DFT results

Calculations on a surface Hf atom (bonded to 6 O and H; 0.9 Å below the adsorbate-free surface's top heavy atom) beside reacted B2H6 (rearranged) on bare monoclinic HfO2(-111) (coverage 0.76 per nm²) with r²SCAN ΔSCF on r²SCAN+rVV10 geometries (remark: its lab check passed, but had no case like this; other products may be lower; less sure for a transition metal in a compound) yield a Hf 4f7/2 BE shift from the substrate signal of 0.07 eV, a Hf 4f7/2 CLS in the initial-state approximation, relative to the substrate peak of -0.01 eV and a Hf 4f7/2 XPS shift due to final-state effects, measured from the substrate's own peak of 0.08 eV.